r²SCAN gives a Cr_i center in β-silicon carbide a distance from the Cr atom to its nearest neighbour, C (charge +2) of 1.93 Å and a distance from the Cr atom to its nearest neighbour, C (charge +1) of 1.98 Å.